DFT results

Q: What does HSE give for Zn5S3Se2 (space group R3m)?
A: The calculated minimum vertical band gap is 2.744 eV.

Q: What does HSE06@PBE give for ZnAl2P2I2 (space group C2) (-2% biaxial strain in the (001) plane)?
A: The calculated minimum vertical band gap is 2.473 eV.

Q: What does GW (G₀W₀@PBE) give for Ge2ZrSnO6 (space group R3m)?
A: The calculated minimum vertical band gap is 4.500 eV.

Task: estimate the HSEsol result for BaSc2HfO6 (space group R32).
Answer: calculated minimum vertical band gap 4.192 eV